DFT results

α-cristobalite SiO<sub>2</sub>(101) with a single-silanol density of 4.9 nm⁻², band of the O-H stretch of OH bonded to Si (one mode per cell) at the reacting site after the step Hf-O-H* + TiCl4 → Hf-O-TiCl3* + HCl (earlier: HfCl4 binds at O-H and loses Cl as HCl, then H2O replaces the grafted group's Cl with OH, releasing HCl (three times)), 1.6 nm² cell | PBEsol (remark: the product may have lower forms) | mean length of the bonds involved in the stretch 0.975 angstrom
Pt(111)/wz-Al<sub>0.67</sub>Sc<sub>0.33</sub>N(0001)/Pt(111) heterostructure under short-circuit conditions, 8 cation planes thick, ordered alloy with zigzag chains of the rarer cation, fcc Pt strained to fit the film, single domain, with 1/3 F added for each outermost cation at its top interface, polarized away from the top interface | LDA on r2SCAN+rVV10 geometries (remark: not checked against measurements; an interface reacted) | Φ<sub>n</sub>(top interface) − Φ<sub>n</sub>(stoichiometric top interface) 0.19 eV
dissociation of adsorbed Ru(C<sub>2</sub>H<sub>5</sub>)Cl(CO)<sub>3</sub> into adsorbed Ru(C<sub>2</sub>H<sub>4</sub>)Cl(CO)<sub>3</sub> and H on the Al/Ru-terminated RuAl(110) surface | rev-vdW-DF2 (remark: this method missed its lab check; a ligand is bound by another atom than usual) | transition-state energy relative to the adsorbed reactant 1.41 eV
O interstitial near the SiO<sub>2</sub>/4H-SiC(1-100) interface, 0.1 Å into the amorphous SiO2 from interface 2, bonded to 3 Si at charge +2, bonded to 2 Si at charge -2 | r²SCAN (remark: one site in one model; its rebonding leaves an atom further out short of a bond; its depth differs with its charge; the same calculation in HSE06 missed its lab check) | effective correlation energy U for defect charge q = -1 -0.32 eV
monoclinic HfO<sub>2</sub> (P2<sub>1</sub>/c), defect pair of N in an interstitial position and Nb substituting for Hf, charge -1, spin 1/2, about C1 symmetry, nucleus: O with 1 N at 1.43 Å, 1 Nb at 2.00 Å and 3 Hf at 2.44 to 2.86 Å, part of the defect, 2.0 Å from the atom with the most spin | DD-PBE0 on HSE06 geometries (remark: this charge is never the stable one) | ¹⁷O isotropic hyperfine coupling constant 0.85 MHz | electron–nuclear dipolar coupling constant T for ¹⁷O (A∥ = A<sub>iso</sub> + 2T) 2.49 MHz | C<sub>Q</sub>(¹⁷O) -11.6 MHz | local spin population from Voronoi analysis -0.005 electrons
cubic AlMo<sub>3</sub> (Pm-3n), Zn substituting for Mo, rich limits set by the pure elements or spontaneous vacancies, ignoring other compounds | RPBE on r2SCAN geometries (remark: not checked against measurements) | Zn impurity formation energy in the Mo-rich limit, referenced to bulk Zn 1.58 eV | Zn impurity formation energy in the Al-rich limit, referenced to bulk Zn 1.27 eV
adatom–rest-atom Si(111)(2×2) dosed from the pristine state to 5.9 adsorbed HF per nm², removal of one surface atom as SiF3(g), 1.53 nm² cell | r2SCAN+rVV10 (remark: not checked against measurements; a rebuilt layer, which a real surface needn't reach; an upper bound) | ΔE<sub>rem</sub> (minimum over sites found, any ligands supplied by the surface) 3.24 eV
the reaction NbBr5* → NbBr4* + Br* on Si-terminated NbSi2(10-12) precovered with 7.8 Cl per nm², 1.53 nm² cell | r2SCAN+rVV10//rev-vdW-DF2 (remark: the same calculation in rev-vdW-DF2 missed its lab check on clean surfaces' barriers; the layer has a lower arrangement that the search missed; the surface itself rearranges; the layer rearranges into a higher form than its reference, and a lower one may exist; it binds differently on the clean surface) | ΔE<sub>TS</sub> relative to the clean surface (gas-phase reference for both) 2.65 eV
Hf(NEtMe)4 adsorbed on hydroxylated β-Ga2O3(010), with 5.8 terminal OH and 5.8 bridging OH per nm², coverage 0.49 per nm², reacted: HfC12H34N4 (with H2 from the surface, on O) | rev-vdW-DF2//r2SCAN+rVV10 (remark: not checked against measurements; other products may be lower) | adsorption energy with surface reaction, referenced to the gas-phase molecule (exothermic negative) -2.64 eV
amorphous In-Ga-Zn oxide (In:Ga:Zn = 1:3:2), Ga atom (with a share of the trapped electrons; neighbours O at 1.91, 1.91 and 1.98 Å; nearest metal In at 2.68 Å; 2.96 Å from the defect) at interstitial H (charge -1; as a hydroxyl; nearest metals Ga at 2.4 Å, Zn at 2.4 Å, In at 2.7 Å, Ga at 3.0 Å and Ga at 3.0 Å) | HSE06 ΔSCF on r2SCAN geometries (remark: not checked against measurements; a learned potential made the glass; metals trap two of the electrons, and in HSE06 such forms are almost never as stable as charge +1; without the cell's charged background, about 0.2 eV higher per unit of positive charge) | Ga 2p binding energy relative to the average for gallium in the defect-free film -0.75 eV
amorphous-phase In<sub>2</sub>O<sub>3</sub>, In atom (bonded to 4 O; 3.12 Å from the defect) at interstitial H (charge -1; as H on metal; nearest metals In at 1.9 Å, In at 2.8 Å, In at 2.8 Å, In at 3.1 Å and In at 3.5 Å) | LAK on r2SCAN geometries (remark: such values missed their lab check, which had only other elements; a learned potential made the glass; usually not the lowest form at this charge) | C_Q(¹¹⁵In) -191 MHz
oxygen vacancy in amorphous In–Ta–O (In:Ta = 5:1), mean over sites, Fermi level at the conduction band minimum, against ½O2 | r²SCAN (remark: a learned potential made the glass; not checked against measurements; single trapped electrons weren't searched, and may be lower in hybrids) | defect formation energy E^f[X^q] for q = +2 2.47 eV